r²SCAN gives TiTa3N6 (space group F222, orthorhombic) a formation energy of -1.27 eV per atom.